orthorhombic As1 Cd1 Ga1 S1 (space group No. 29), temperature: 300 / r2SCAN / phonon thermal conductivity along the c axis at 300 K from r2SCAN Boltzmann transport calculations: 8.96 W/m·K
tetragonal lanthanum oxytelluride (space group No. 139), temperature: 300 / r2SCAN / phonon thermal conductivity along the c axis at 300 K from r2SCAN Boltzmann transport calculations: 4.24 W/m·K
cubic Cu4 Te4 Ti1 (space group No. 215), temperature: 300 / r²SCAN+rVV10 / phonon thermal conductivity along the c axis at 300 K from r2SCAN Boltzmann transport calculations: 5.24 W/m·K
tetragonal Cd1 S1 Se4 Zn4 (space group No. 82), temperature: 300 / r2SCAN / phonon thermal conductivity along the c axis at 300 K from r2SCAN Boltzmann transport calculations: 7.30 W/m·K